Computed values

We ran r2SCAN+rVV10 on TiO2-terminated tetragonal SrTiO3 (001), originally clean, after adsorbing 14.9 HCl per square nanometre (1.21 nm² slab cell) (remark: a rebuilt layer, which a real surface needn't reach; from a provisional projection) and found that its mean ICOHP of the intact Ti–O back bonds before modification, for surface Ti bonded to 1 Cl of the added atoms is -4.60 eV and its mean ICOHP per intact Ti–O back bond in the modified surface, surface Ti carrying 1 added Cl is -4.81 eV.